Computed values

r2SCAN+rVV10 run on C8H8N4S (No. 2) finished: shear modulus μ = 6.3 GPa, Young's modulus E = 16.7 GPa, Poisson's ratio (μ) = 0.31, density = 1.60 g/cm^3, bulk modulus B = 14.0 GPa, universal anisotropy = 6.3